Cu₂InRh in Pmm2, orthorhombic, on the lattice of RhAgCu2 by r²SCAN => mean nearest-neighbour (NN) spacing 2.588 angstrom, ⟨dNN⟩ (In site, 12-fold coordination) 2.692 angstrom